First-principles data

bare (111)-oriented copper surface, surface Cu atom (bonded to 9 Cu, and to P of the adsorbate; level with the adsorbate-free surface's top heavy atom) beside reacted POCl3 (split into Cl2OP (on Cu) and Cl (on Cu)), coverage = 1.14/nm2 by RPBE ΔSCF on r2SCAN+rVV10 geometries (remark: its lab check passed, but had no case like this; other products may be lower) -> Cu 2p3/2 core-electron binding energy (CEBE) from EF on a scale anchored to one measured line 933.18 eV, Cu 2p3/2 CLS relative to the substrate component 0.37 eV